Calculated properties

When the reaction O-H* + MoCl5 → O-MoCl4* + HCl at a full inhibitor layer of dichlorodimethylsilane (bound by SiMe2Cl2 + H* → SiC2H6Cl* + HCl; 2.8 per nm²), less one molecule per cell, on amorphous SiO2 surface bearing 4.1 OH groups per nm² (A = 1.45 nm², P = 10 Pa) is calculated with transition-state theory on rev-vdW-DF2//r2SCAN+rVV10 (remark: not checked against measurements; one patch of a glass that a learned potential made; the slab has a lower form; with estimated vibrations), the activation energy for reaction out of the adsorbed state from the Arrhenius equation at 400 °C is 0.81 eV, the log10 of the rate constant from the adsorbed state in s⁻¹ at 400 °C is 5.6, the log10 of the reverse rate constant in s⁻¹ at 400 °C is 6.5, the Arrhenius activation energy for desorption of the gaseous product at 400 °C is 0.16 eV, the log10 of the rate coefficient for desorption of the gaseous product in s⁻¹ at 400 °C is 13.1 and the decadic logarithm of the reaction probability per incident molecule at 400 °C is -7.7.
We ran transition-state theory on HSE06-D3(BJ)//r2SCAN+rVV10 on the reaction N-H* + SiH3Cl → N-SiH3* + HCl on a-Si3N4 slab terminated by NH2 (4.3 nm⁻²) and NH (4.3 nm⁻²) (A = 1.16 nm², P = 10 Pa) (remark: r2SCAN+rVV10 missed its lab check on sticking probabilities; its edge-sharing tetrahedra may be unusually reactive; one patch of a glass that a learned potential made; the slab has a lower form) and found that its activation energy for reaction out of the adsorbed state from the Arrhenius equation at 250 °C is 0.68 eV, its log10 of the rate constant from the adsorbed state in s⁻¹ at 250 °C is 6.4 and its decadic logarithm of the reaction probability per incident molecule at 250 °C is -2.0.